DFT results

Crystal, Theory, Remark, "Intrinsic activation energy of the surface step, from the adsorbed reactant [eV]"
splitting of CHCHCCCHCHC* into co-products CCHCHC* and CHCHC* on the (211) face of iridium, r²SCAN+rVV10//rev-vdW-DF2, the same calculation in rev-vdW-DF2 missed its lab check, 1.26